Compound; Symmetry; System; Theory; Remark; Result
hexagonal Nb3Si3W2; No. 193; -; PBEsol; -; "density 9.941 g/cm3; avg. NN distance r_NN 2.572 Å; unit-cell edge length a 7.409 Å; lattice parameter c 5.134 Å; average distance from the Nb site to its 15 nearest neighbors 2.986 Å"
tetragonal MnN; No. 139; -; PBEsol; -; total magnetic moment per atom 0.00 μ_B/atom
orthorhombic AlW; No. 65; -; PET-OMAD-S (machine-learned potential); -; volume per atom 15.1 Å3/atom
Pb2SbNbO6; Pmm2; -; PBEsol; doubtful; hole effective mass (harmonic mean over directions) 1.487 m_e
tetragonal BaO2PTa; No. 123; -; PBEsol; -; E_form -2.02 eV/atom
AsIPdPt; -; two-dimensional crystal, under an in-plane biaxial strain of -1%; PBE; -; density of states within about 0.2 eV of the Fermi energy 0.428 states/eV per atom
orthorhombic MnRb2Te2; No. 72; pressure: 8 GPa; PBEsol; -; maximum site-projected spin moment 3.948 Bohr magnetons
monoclinic Ge4MoTi; No. 13; -; MACE-MPA-0 (machine-learned potential); -; volume per atom 15.8 Å3/atom